DFT results

Task: estimate the LDA result for the (001) surface plane of WMo2 in Fmmm (6.7 Å thick layer).
Answer: density of electronic states g(E) within roughly 0.2 eV on either side of the Fermi level 0.956 states/eV per atom